Computed values

MgInNO (Pmc21) / GGA-PBEsol / formation enthalpy -1.19 eV atom⁻¹